Calculated properties

According to PET-OMat-S (machine-learned potential), Hf3NbN4 (C2/c) has an energy of formation of -1.63 eV per atom.
At the HSE level, cadmium mercury zinc telluride (Cd2HgZn3Te6) (P31m) shows an energy of formation of -0.53 eV per atom.